First-principles data

DFT-PBEsol run on tetragonal Nb4NiSi (P4/mcc) finished: average DOS within approximately ±0.4 eV of the Fermi level = 0.864 states/eV per atom
DFT-PBEsol run on orthorhombic Se2Sn3Te(100) slab (Immm), slab thickness = 6.5 Å finished: WF = 4.23 eV